Calculated properties

compound	symmetry	system	method	remark	result
ordered PbSe₀.₂Te₀.₈	I4/mmm	neutral Pb on the Te site (site 2 of 2), 30-atom simulation cell	AM05	-	theoretical highest occupied to lowest unoccupied eigenvalue gap 0.000 eV
ZnFe2HfO6	R3	neutral O vacancy (site 2 of 2), 40-atom cell	HSEsol	-	theoretical highest occupied to lowest unoccupied eigenvalue gap 1.153 eV; cell spin magnetic moment 0.000 μ_B; highest spin magnetic moment among all atomic sites 3.954 μ_B
trigonal Se	P3221	Sb substituting for Se, 11.1% Sb	LDA (VWN)	-	theoretical highest occupied to lowest unoccupied eigenvalue gap 0.000 eV
Tl2Ga2Se3Te	R3m	Sb substituting for Se (site 3 of 3), 16.7% Sb	r2SCAN+D3(BJ)	-	theoretical highest occupied to lowest unoccupied eigenvalue gap 0.000 eV
Be₃ZnO₃Se	Pm	-	PBEsol	-	theoretical highest occupied to lowest unoccupied eigenvalue gap 0.318 eV
ordered In₀.₅Al₀.₅N	P3m1	C incorporated on the N sublattice (site 5 of 6), dopant: C, 5.56%	HSE06	-	theoretical highest occupied to lowest unoccupied eigenvalue gap 0.000 eV; cell spin magnetic moment 1 μ_B; highest spin magnetic moment among all atomic sites 0.289 μ_B
SnGe₅Se₆	Pm	-	HSE06@PBE	doubtful: the step to a band edge, which was taken from another method's bands, may not hold here	theoretical highest occupied to lowest unoccupied eigenvalue gap 0.000 eV
SnGeSb₄Se₈	-	Si incorporated on the Sb sublattice (site 3 of 4) in a sheet, dopant: Si, 12.5%	PBEsol	-	theoretical highest occupied to lowest unoccupied eigenvalue gap 0.000 eV